Simulation summary

Q: What does r²SCAN+rVV10 give for a surface Ge atom (bonded to 3 Ge, and to C of the adsorbate; 0.5 Å below the adsorbate-free surface's top heavy atom) beside intact adsorbed MgCp2 on clean Ge(100)-p(2×2) surface with asymmetric dimers (coverage 0.78 × 10¹⁴ cm⁻²) (remark: partly dissociated, with a bond stretched by over 18%)?
A: The shortest Ge-Ge bond distance is 2.48 Å, the maximum Ge–Ge bond length is 2.49 Å and the Ge–C bond length to the adsorbate is 2.13 Å.